First-principles data

gas-phase abstraction by CH3 from the iridium dicarbonyl Ir(EtCp)(CO)2, yielding Ir(cyclo[C(CH2CH2)CHCHCHCH])(CO)2 and CH4 | transition-state theory with Eckart tunneling on ωB97M-V//ωB97X-D3(BJ) (remark: not checked against measurements) | log10 of the reaction probability per collision (100 °C, high-pressure limit) -11.0 | log10 of the reaction probability per collision (200 °C, high-pressure limit) -9.9 | log10 of the reaction probability per collision (300 °C, high-pressure limit) -9.0 | log10 of the reaction probability per collision (400 °C, high-pressure limit) -8.4